Calculations on the band of the symmetric Si-Cl stretch of Cl bonded to Si (one mode per cell) at the reacting site after the step O-H* + SiCl4 → O-SiCl3* + HCl on amorphous SiO₂ surface carrying 4.1 × 10¹⁴ OH/cm² (1.5 nm² cell) with rev-vdW-DF2 (remark: such values missed their lab check in r2SCAN+rVV10; one small patch, and a learned potential made the glass; the product may have lower forms; less sure, as it couples to atoms that were held) yield a vibrational frequency in the harmonic approximation of 434 cm^-1.